{"compound": "MgCrP2O7", "space_group": "C2", "method": "DD-r2SCANH", "computed largest energy gap near the Fermi level [eV]": 6.341, "computed gap between the highest occupied and lowest unoccupied levels [eV]": 6.341, "highest spin magnetic moment among all atomic sites [Bohr magnetons]": 3.436}
{"compound": "Hf3Co2Zn3", "space_group": "P-62m", "system": "(10-10) surface, 17.4 Å film", "method": "DFT (r2SCAN)", "work function Φ [eV]": 3.90}